formula  functional  remark  result
Sb<sub>2</sub>AsS<sub>2</sub> in bilayer form  r2SCAN+rVV10  -  W<sub>sep</sub> 0.491 J/m^2; interlayer sliding stiffness 27.2 GPa/nm; interlayer gap between outermost atomic planes 2.514 angstrom
SbI<sub>3</sub>/MoSi<sub>2</sub>N<sub>4</sub> vdW heterojunction  r2SCAN+rVV10 with HSE06 band edges  this method failed a lab check: barrier for holes  valence band offset (MoSi<sub>2</sub>N<sub>4</sub> relative to SbI<sub>3</sub>) 0.473 eV
GeSe(001) [Pnma] on a NdGaO<sub>3</sub>(100) [Pnma] substrate  r2SCAN+rVV10 with HSE06 band edges  4f levels left out  valence band offset (GeSe relative to NdGaO<sub>3</sub>) 2.77 eV; conduction band offset (GeSe relative to NdGaO<sub>3</sub>) -1.57 eV
film of a-Ga<sub>0.5</sub>Si<sub>0.5</sub>O<sub>1.07</sub>N<sub>0.46</sub> on monolayer MoS<sub>2</sub>  r2SCAN meta-GGA  a learned potential made the glass; this method failed its lab check  insulator density 3.483 g/cm3; optical permittivity of the dielectric 3.015